Calculated properties

With RPBE, we obtain for an interlayer of nitrogen (8 atoms/nm²) sandwiched between Si-terminated (111) surfaces of fluorite-structure NiSi₂ (listed from the bottom up, close-packed rows parallel, the two leads twinned) (remark: the same calculation in r2SCAN missed its lab check; an idealized interface; the parted faces rebuild; a lower structure may exist) a work of separation for the easiest cleavage plane of 1.47 J/m².

Calculations on the reaction Hf* + 4 F* + 4 HI(g) → Hf vacancy + HfI4(g) + 4 HF(g) at a top Hf atom (originally bonded to 6 F) on amorphous HfF₄ (1.39 nm² cell) with ωB97M-V//r2SCAN+rVV10 (remark: r2SCAN+rVV10 missed its lab check on which materials etch; one site of one small amorphous model) yield an overall reaction energy, normalised to the number of atoms removed of 4.42 eV.

Calculations on a defect pair of an interstitial hydrogen atom and an interstitial fluorine atom (Hᵢ–Fᵢ) in α-quartz silica (P3₂21) (charge 0, C1 symmetry, local vibrational mode: the highest of 3, mainly a stretch of O-H) with PBEsol at r2SCAN's lattice yield a harmonic vibrational frequency (72-site supercell, single k-point) of 3381 1/cm.

With r2SCAN-D4//ωB97X-D3(BJ), we obtain for gaseous ZrMeCl (name: chloro(methyl)zirconium) (remark: not checked against measurements; a ground state's spin is unsure; not a one-electron transition, so may not be a spectrum's first strong band) a vertical ionization energy of 6.93 eV.

Calculations on AlCl₂I adsorbed on the Al/Co termination of CoAl(110) with detailed balance with unit sticking on optB88-vdW//rev-vdW-DF2 (remark: the same calculation in rev-vdW-DF2 missed its lab check on binding energies; a pose with a barely broken bond is lower; some starts fell apart, so it may be short-lived) yield a desorption rate constant at 200 °C, log10(k/s⁻¹) of -8.4, a desorption rate constant at 300 °C, log10(k/s⁻¹) of -4.1 and a desorption rate constant at 400 °C, log10(k/s⁻¹) of -1.0.

Calculations on the reaction Ni(py)2* + 2 Cl* → Ni vacancy + NiCl2(py)2(g) (py = pyridine) at a top Ni atom (originally bonded to 5 Cl) on (10-14) surface of NiCl₂ (1.44 nm² cell) with r2SCAN+rVV10 (remark: not checked against measurements; a structure isn't fully relaxed; another spin state is close in energy) yield a desorption energy (E_des) of the etch product of 2.14 eV.

With r2SCAN+rVV10, we obtain for the reaction B-C + HF → B-F + H-C of one molecule with one B-C bond in amorphous SiBCN with 8% H (modelled as Si28B24N54C8H10) (at one 1.55 Å bond picked for a low transition state, with the attacked B bonded to 2 N and 1 C, and the leaving C to 3 B and 1 Si at angles of 93°, 99° and 105° to the bond, with the molecule beside it, before it reacts) (remark: the glass is a bond-switching model) a Bader charge on the attacked B atom of 2.17 e, a partial charge (Bader) on the leaving C of -2.58 e, a Bader charge of the molecule-derived F of -0.81 e and a Bader charge q(H) of the transferred atom of 0.71 e.

With r2SCAN meta-GGA, we obtain for yttrium on the boron site (YB) in zinc-blende boron phosphide a nearest-neighbor Y-P distance (charge state +2) of 2.41 Å, an off-centre displacement of the Y atom at charge +2 of 0.81 Å, a nearest-neighbor Y-P distance (charge state +1) of 2.42 Å, an off-centre displacement of the Y atom at charge +1 of 0.82 Å, a nearest-neighbor Y-P distance (charge state 0) of 2.46 Å and an off-centre displacement of the Y atom at charge 0 of 0.81 Å.

Calculations on removal of one neutral hydrogen atom from WHF⁺ in vacuum to leave WF⁺ with ωB97M-V//ωB97X-D3(BJ) (remark: not checked against measurements) yield a dissociation energy at 0 K of 2.83 eV.

With r2SCAN ΔSCF on r2SCAN+rVV10 geometries, we obtain for a surface Ti atom (bonded to 5 N, and to O of the adsorbate; 0.5 Å above the adsorbate-free surface's top heavy atom) beside the adsorbed product of the step RuO4 → RuO3* + O* on bare TiN(100) (coverage 0.86 per nm²) (remark: its lab check passed, but had no case like this; may be in another magnetic state; the product may have lower forms) an initial-state Ti 2p3/2 chemical shift referenced to the substrate signal of -0.73 eV.

Calculations on a defect pair of an interstitial lithium atom and the vacancy (Liᵢ–V_Si) in diamond cubic silicon (charge +1, spin 1, about Cs symmetry, nucleus: Si with 4 Si at 2.36 to 2.37 Å, 3.68 Å from the atom with the most spin, mean of 2 alike) with PBEsol on HSE06 geometries yield a net spin within the atom's Voronoi cell of 0.032 electrons.

With CCSD(T)//ωB97X-D3(BJ), we obtain for the gas-phase dissociative ionization e⁻ + OiPr → Me2CO + H⁺ + 2 e⁻ (parent molecule: isopropoxyl radical) (remark: not checked against measurements) a 0 K thermochemical threshold energy of 14.03 eV.

Calculations on the reaction OH* + aniline → NHPh* + H2O on hydroxylated hexagonal La₂O₃(0001) slab with a surface OH concentration of 10.0 nm⁻² (1.20 nm² cell, gas at 10 Pa) with transition-state theory on optB88-vdW//r2SCAN+rVV10 (remark: r2SCAN+rVV10 missed its lab check on sticking probabilities; includes a rearrangement of the surface; the slab has a lower form; the surface has many forms, and lower ones may exist) yield a log10 of the site-normalised net rate (s⁻¹) at 150 °C, parallel reactions not considered of -3.7, a log10 of the site-normalised net rate (s⁻¹) at 250 °C, parallel reactions not considered of -2.4, a log10 of the site-normalised net rate (s⁻¹) at 350 °C, parallel reactions not considered of -1.6 and a log10 of the site-normalised net rate (s⁻¹) at 450 °C, parallel reactions not considered of -0.9.

With DFT (PBEsol), we obtain for the A step (close-packed, with a square microfacet) on the (111) surface of Al3Sc (L12 structure, unreconstructed, one layer high, from the vicinal (112) surface with terraces 6.7 Å wide, second lowest-energy edge termination in PBEsol at midway chemical potentials, whose least coordinated atom is Al with 7 neighbours, with 0.33 fewer Sc atoms per period than the crystal and its terraces would have, mean over the Al atoms with 7 neighbours within 3.46 Å) an atomic shift from the bulk-truncated position perpendicular to the vicinal plane (positive toward the vacuum) of -0.09 Å and an average bond length change relative to bulk of -1.4 %.

Calculations on a Ga atom (neighbours O at 1.86, 1.88, 2.05 and 2.15 Å; H at 1.64 Å; nearest metal Ga at 3.07 Å; 1.64 Å from the defect) at an O vacancy holding one H (charge +1; as H on metal; the missing O was bonded to 3 Ga; nearest metals Ga at 1.8 Å, Ga at 1.8 Å, Ga at 2.6 Å, Ga at 3.1 Å and Ga at 3.4 Å) in amorphous Ga₂O₃ with r2SCAN ΔSCF (remark: not checked against measurements; a learned potential made the glass; without the cell's charged background, about 0.2 eV higher per unit of positive charge) yield a Ga 2p core-level shift (CLS) from the mean Ga binding energy in the pristine film of 0.62 eV.

Calculations on antipolar orthorhombic (Pbca) HfO2 with Al on 6.25% of the cation sites and compensating vacancies on 1.56% of the O sites (clamped to the polar phase's (001) plane at 0% biaxial strain, in its own lowest orientation, one quasi-random Hf30Al2O63 cell) with r2SCAN+rVV10 (remark: not checked against measurements) yield a smallest pseudocubic lattice constant of 4.976 Å, an intermediate edge length of the pseudocubic cell of 4.998 Å and a longest cell edge in the pseudocubic setting of 5.223 Å.

With HSE06-D3(BJ)//r2SCAN+rVV10, we obtain for HfI4 adsorbed on a full inhibitor layer of acetic acid (bound by AcOH + NH2* → C2H3O2* + NH3; 4.3 per nm²) on amorphous Si3N4 with 4.3 NH2 and 4.3 NH per nm² (1.16 nm² cell) (remark: not checked against measurements; one patch of a glass that a learned potential made; the slab has a lower form) a molecular adsorption energy (negative if bound) of -1.61 eV.

Calculations on the surface reaction cyclo[CH(SiH)CHCHCHCH](ads) → cyclo[CH(Si)CHCHCHCH](ads) + H(ads) on PtSi(011) (Si termination, b < a < c setting) with RPBE//rev-vdW-DF2 (remark: not checked against measurements) yield a reaction energy with each species adsorbed separately of -0.36 eV.

Calculations on the gas-phase reaction Zn(vinyl)Cl → ZnHCl + C2H2 with transition-state theory on ωB97M(2)//PBE0-D3(BJ) (remark: not checked against measurements) yield a decadic logarithm of k∞ in s⁻¹ at a temperature of 200 °C of -15.4, a decadic logarithm of k∞ in s⁻¹ at a temperature of 300 °C of -10.3 and a decadic logarithm of k∞ in s⁻¹ at a temperature of 400 °C of -6.7.

Calculations on wurtzite Ga0.75Sc0.25N with Lu on 12.5% of the cation sites (stress-free, one quasi-random Ga30Sc12Lu6N48 cell, uniform polarization reversal through the layered hexagonal structure) with r2SCAN+rVV10 (remark: this method missed its lab check; real films switch at far lower fields) yield a forward intrinsic coercive field (maximum-slope estimate from the switching path) of 17.6 MV/cm and an intrinsic switching field from the maximum slope of the energy path, backward of 17.3 MV/cm.

Calculations on copper on the silicon site (CuSi) in disilicon dinitride oxide (Cmc2₁) (charge 0, spin 3/2, about C1 symmetry, nucleus: N with 2 Si at 1.71 Å and 1 Cu at 1.88 Å, 1.88 Å from the atom with the most spin) with PBEsol on HSE06 geometries yield an isotropic part of the nitrogen-14 hyperfine tensor of 11.7 MHz, a nitrogen-14 anisotropic hyperfine parameter (A∥ − a)/2 of 4.23 MHz, a ¹⁴N quadrupole coupling constant e²qQ/h of 1.57 MHz and a net spin within the atom's Voronoi cell of 0.414 electrons.

With HSE06 hybrid DFT, we obtain for wurtzite AlN co-doped with Ga (8.33% of cation sites) and Gd (8.33% of cation sites) (stress-free, one quasi-random Al40Ga4Gd4N48 cell, single domain) (remark: not checked against measurements) a stiffness matrix element C11 of 349 GPa, a stiffness matrix element C12 of 137 GPa, a stiffness matrix element C13 of 113 GPa, a stiffness matrix element C33 of 335 GPa and a stiffness matrix element C44 of 101 GPa.

Calculations on wurtzite ZnO alloyed with Mg at 25% of cation sites, with Mg filling contiguous (0001) planes in turn (stress-free, Zn36Mg12O48 cell, uniform polarization reversal through the layered hexagonal structure) with DFT (PBEsol) (remark: not checked against measurements) yield a ferroelectric switching barrier of 73.0 meV per formula unit and a relative energy of the reversed state (initial state = 0, dopants not redistributed) of 0.0 meV per formula unit.

Calculations on the reaction Cu(hfac)(vtms)* → Cu(hfac)* + vtms* on Al-terminated θ-CuAl2(001) precovered with 5.5 CH3 per nm² (1.83 nm² cell, hfac: hexafluoroacetylacetonate, vtms: vinyltrimethylsilane, SiC5H12) with RPBE//rev-vdW-DF2 (remark: the saddle has no imaginary mode on a rigid slab; the surface itself rearranges; the layer rearranges into a higher form than its reference, and a lower one may exist; the clean surface's value is doubtful; further bonds break past the saddle) yield an ETS(covered) − ETS(clean), both relative to the gas phase of 2.40 eV.

With r2SCAN+rVV10, we obtain for an m-HfO₂ (111) slab in vacuum (P21/c, 3 cation layers) (with 4 × (O replaced by 2 F) on each face per 49 Å² cell) (remark: not checked against measurements; the k-mesh can miss a band edge) a mean electron affinity χ of the two faces, referenced to the bulk conduction band minimum of 5.19 eV.

Calculations on the gas-phase dissociation SnF4(PH3)⁺ (in loosely held pieces) → SnF3(PH3)⁺ + F with ωB97M-V//ωB97X-D3(BJ) (remark: not checked against measurements) yield a dissociation energy at 0 K of 2.41 eV.

Calculations on the gas-phase dissociative ionization e⁻ + CuCp(C2H4) → Cu(C2H4) + Cp⁺ + 2 e⁻ with r2SCAN-D4//ωB97X-D3(BJ) (remark: not checked against measurements) yield a 0 K thermochemical threshold energy of 12.19 eV.

With LAK on r2SCAN geometries, we obtain for an O atom (bonded to 3 In and 1 Zn; 3.74 Å from the defect) at interstitial H (charge -1; as a hydroxyl; nearest metals In at 2.7 Å, In at 2.8 Å, Ga at 3.2 Å, In at 3.5 Å and Zn at 3.5 Å) in a-InGaZnO₄ model prepared by cooling at 270 K/ps (remark: such values missed their lab check; a learned potential made the glass; it may ionize in a larger cell; metals trap two of the electrons, and in HSE06 such forms are almost never as stable as charge +1) a ¹⁷O C_Q of 2.96 MHz.

With LAK + Boltzmann transport with a constant relaxation time, we obtain for hexagonal BaZrSe3 (P63/mmc) (r2SCAN structure) (remark: the same calculation in r2SCAN missed its lab check on Hall coefficients for a constant mean free path; without dispersion, so weakly bound layers or chains may lie too far apart; its Fermi surface is small, so slight doping could change this greatly; it has a gap, or nearly one, in some functional, so may be no metal; the mean Hall coefficient's sign depends on the scattering that is assumed; may not be converged) a normal Hall coefficient at 295 K (low field along a, negative for n-type conduction) of -8390 ×10⁻¹⁰ m³/C, an ordinary part of the weak-field Hall coefficient at 295 K for H//c (RH < 0 if electron-like) of -9590 ×10⁻¹⁰ m³/C and a 295 K ordinary Hall coeff. (low field, avg. over directions, − for electrons, + for holes) of -8790 ×10⁻¹⁰ m³/C.

With RPBE//rev-vdW-DF2, we obtain for CCN* dissociation into CN* and C* on Rh(211) an Ea from the adsorbed reactant of 0.85 eV.

Calculations on *MoO₂Cl₂ → *MoOCl₂ + *O on Mo(110) predosed with oxygen to 10.7 atoms nm⁻² (1.12 nm² cell) with harmonic transition-state theory on optB88-vdW//rev-vdW-DF2 (remark: the same calculation in rev-vdW-DF2 missed its lab check on clean surfaces' barriers; the layer has a lower arrangement that the search missed; the barrier may be far too high, as the path may not begin at the reactant's lowest pose; the layer rearranges into a higher form than its reference, and a lower one may exist; may be too fast, as any rise to the separated fragments isn't counted) yield a log10 of the reactive uptake coefficient at 300 °C, excluding site blocking by the layer of 0.0.

Calculations on an O atom (bonded to 2 In and 1 Ga; 2.75 Å from the defect) at an O vacancy holding one H (charge +1; as H on metal; the missing O was bonded to 3 In and 1 Ga; nearest metals Ga at 1.8 Å, In at 2.3 Å, In at 2.4 Å, In at 2.8 Å and In at 3.7 Å) in amorphous InGaO_x (In/Ga = 3/1) with LAK on r2SCAN geometries (remark: such values missed their lab check; a learned potential made the glass) yield a ¹⁷O C_Q of 3.91 MHz.